Simulation summary

According to r²SCAN on HSE06 geometries, the N self-interstitial in wurtzite gallium mononitride (P63mc) (charge +2, spin 1/2, about C1 symmetry, nucleus: Ga with 4 N at 1.92 to 1.95 Å, 5.38 Å from the atom with the most spin) has a ⁶⁹Ga quadrupolar coupling constant CQ of -10.1 MHz and a Voronoi spin population of the atom of 0.003 electrons.